Formula; Case; Functional; Remark; Result
a free-standing (100) film of 6 cation layers cut from antipolar orthorhombic (Pbca) HfO2; indexed on a 10.0 × 5.2 × 5.0 Å cell, 2×1 cell, bare; PBEsol on r2SCAN+rVV10 geometries; not checked against measurements; "surface energy γ (mean of both faces) 1.82 J m⁻²; ΔE_tot w.r.t. the bulk P21/c phase 539.7 meV per cation; energy of the parent bulk crystal relative to the bulk monoclinic (P21/c) phase 42.3 meV per cation; magnitude of the vacuum-level offset between the two faces 0.00 eV"
slab model of the tetragonal ZrO₂ (101) surface (P42/nmc, free-standing, 3 cation layers); indices w.r.t. 3.6×3.6×5.2 Å cell, O swapped for 2 F on both sides, 4× per side per 45 Å²; r2SCAN+rVV10; "not checked against measurements; it may have no barrier to the lower form; only metastable"; "surface energy γ (mean of both faces, relative to the crystal and free HF and H2O at 0 K) -0.74 J m⁻²; formation energy relative to bulk monoclinic P21/c and gas-phase HF and H₂O at 0 K -289.2 meV per cation; total-energy change per oxygen atom of the bare film replaced by 2 F, with uptake of HF and release of H₂O (exothermic if negative) -1.552 eV; energy relative to the most stable structure found for this film 131 meV per cation; magnitude of the vacuum-level offset between the two faces 0.00 eV; shift in bulk-based ionization potential from the bare-slab value (averaged over both surfaces) 2.69 eV"
vacuum-separated Hf₀.₅Zr₀.₅O₂ (101) slab containing 8 cation planes and constructed from the non-centrosymmetric orthorhombic structure (space group Pca2_1); c as the polar axis, Hf layers alternating with Zr layers, 37 Å² surface cell with 2 H₂O added to each side and 1 H⁺ removed from the positive side and placed on the negative side; r2SCAN on r2SCAN+rVV10 geometries; not checked against measurements; "surface energy γ (mean of both faces, relative to the crystal and free H2O at 0 K) 0.22 J m⁻²; E_form from bulk monoclinic P21/c and free molecular H₂O at 0 K 118.4 meV per cation; energy of the parent bulk crystal relative to the bulk monoclinic (P21/c) phase 54.6 meV per cation; E_ads(H₂O) per cell vs. the bare slab (negative = favourable) -7.943 eV"